At the r²SCAN on r²SCAN+rVV10 geometries level, a surface Mo atom (bonded to O and 10 Mo, and to C of the adsorbate; 1.1 Å below the adsorbate-free surface's top heavy atom; one of 2 alike) beside intact adsorbed hexafluorobutadiene on half-monolayer (2×1) phase of O in triply coordinated sites on Mo(110) (coverage 0.89 per nm²) (remark: a bond of the surface opens) shows a Bader charge of Mo (ground state) of 0.56 e and a Bader charge of Mo (with the core hole, counting its charge) of 0.11 e.